Computed values

According to r²SCAN, an O atom (bonded to 2 Ga and 1 Zn; 3.04 Å from the defect) at an O vacancy holding one H (charge -1; as H on metal; the missing O was bonded to 2 In and 2 Ga; nearest metals Ga at 1.8 Å, Ga at 2.3 Å, In at 2.5 Å, Zn at 3.4 Å and In at 3.5 Å) in amorphous InGaZnO$_4$ quenched at 270 K/ps (remark: such values missed their lab check; a learned potential made the glass; the structure isn't a minimum in HSE06; it may ionize in a larger cell; metals trap two of the electrons, and in HSE06 such forms are almost never as stable as charge +1; includes a lasting rearrangement of the glass) has a ¹⁷O quadrupolar coupling constant C_Q of 5.04 MHz and an EFG asymmetry parameter η of 0.82.